Simulation summary

Crystal, Case, Theory, Remark, Result
"Si(111) capped by a monolayer of H, one on each topmost Si", "etch step H2O2(g) → H2O (near the surface, with no covalent bond to it) + O (on its neighbour Si and the site's own Si), with the surface's Si-Si (the named bond) parted (the first reaction of H2O2 near the Si-Si back bond of (*Si)3SiF), periodic surface cell, 1.15 nm² in area", transition-state theory on HSE06-D3(BJ)//r2SCAN+rVV10, r2SCAN+rVV10 missed its lab check on barriers; another bond may react more easily, "common logarithm of the reaction frequency per free site in s⁻¹ at 25 °C, gas supplied at 1 Torr -11.6; common logarithm of the reaction frequency per free site in s⁻¹ at 250 °C, gas supplied at 1 Torr -5.9; common logarithm of the reaction frequency per free site in s⁻¹ at 600 °C, gas supplied at 1 Torr -2.6; log10 k_ads→TS (s⁻¹) at 25 °C, adsorbed state as reactant -4.5; log10 k_ads→TS (s⁻¹) at 250 °C, adsorbed state as reactant 2.4"
α-cristobalite SiO2(101) with 4.9 single silanols per nm², "etch step (*O)SiF3 + H2O(g) → *OH + SiF3(OH)(g) (H2O breaking the last Si-O back bond), 1.63 nm² cell", transition-state theory on HSE06-D3(BJ)//r2SCAN+rVV10 with a CCSD(T) cluster correction, r2SCAN+rVV10 missed its lab check on barriers, decadic logarithm of the barrier-crossing frequency per vacant site in s⁻¹ from the gas at 1 Torr and 25 °C -14.3; decadic logarithm of the barrier-crossing frequency per vacant site in s⁻¹ from the gas at 1 Torr and 250 °C -7.7; decadic logarithm of the barrier-crossing frequency per vacant site in s⁻¹ from the gas at 1 Torr and 600 °C -4.1; log10 of the elementary-step rate constant in s⁻¹ from the adsorbed state at T = 25 °C -11.3; log10 of the elementary-step rate constant in s⁻¹ from the adsorbed state at T = 250 °C -1.4; log10 of the elementary-step rate constant in s⁻¹ from the adsorbed state at T = 600 °C 3.8